Computed values

compound	space group	case	theory	remark	total magnetic moment per atom [μB/atom]
MnCoFe6Ni16	Cmmm, no. 65	-	HSE06	-	1.53
MoCo5 (10-10) surface	P-62m, no. 189	thickness t = 7.5 Å	r2SCAN	-	1.31
TiV4Pt5 (110) surface	P4/mmm, no. 123	thickness t = 5.7 Å	r2SCAN+D3(BJ)	-	0.98
CrMnIrSi	F-43m, no. 216	-	vdW-DF-cx	doubtful	0.50
HfVS2Se2	Cm	sheet, 1 layer	rVV10	-	0.18
FeF2 (ferrous fluoride)	Pbcn, no. 60	(010) surface plane, thickness t = 11.5 Å	BEEF-vdW	not the ground state	1.33
PtCo8	I4/mmm, no. 139	-	r2SCAN	-	1.68
CrTaC2	P4/mmm	(110) surface, 6.5 Å film	v2-sregTM	doubtful	0.43
Sr2CuCrO3S	P4/nmm	(100) surface, 5.8 Å film	r2SCAN+rVV10	-	0.38
CeSI	Pbca	-	PBEsol	-	0.33
Fe5PtPdNi3	Amm2	(010) surface, 5.4 Å film	PBEsol	-	1.76
GdCu2	Fd-3m, no. 227	-	TM	-	2.51
Mn3Co7 (101) surface	P4/mmm, no. 123	thickness t = 4.8 Å	PBEsol	not the ground state; doubtful	1.21
Mn2FePtNi4	P-1, no. 2	-	r2SCAN	doubtful: it relaxed to a cell whose proportions differ from the given one's by over 8%	1.75
VWSn (110) surface	I4/mmm, no. 139	thickness t = 4.5 Å	HISS	-	0.76
inverse Heusler Mn2FeAl	F-43m	(110) surface, 6.0 Å film	r2SCAN	-	2.45
Ti4CoAg (110) surface	P4/mmm, no. 123	thickness t = 8.3 Å	PBEsol	-	0.19
MgV2Se4 (010) surface	C2/m, no. 12	thickness t = 5.1 Å	r2SCAN	-	0.19
Ni8N	Fm-3m, no. 225	-	HSE06	-	0.58
MnFeSn4	I422, no. 97	-	PBEsol	-	0.56
MnFe3Co2Si2	P-4m2, no. 115	-	PBEsol	-	1.12
NbAl2Co	Fmmm, no. 69	-	r2SCAN	-	0.90
V2CoNi2Si4	P3m1	(11-20) surface, 7.5 Å film	r2SCAN	-	0.44
Co8ZnCdSi6	R3	-	r2SCAN	-	0.27